compound	symmetry	theory	result
TiTa2Ir3	Cmmm	r²SCAN	per-atom electron population of the occupied Ti(3d) states 2.8; band center ε_3d − EF of occupied Ti states -2.73 eV; per-atom electron population of the occupied Ta(5d) states 3.9; band center ε_5d − EF of occupied Ta states -3.11 eV; per-atom electron population of the occupied Ir(5d) states 7.9; band center ε_5d − EF of occupied Ir states -3.59 eV
V14CrIr	Cmmm	r²SCAN	ΔEf -0.14 eV atom⁻¹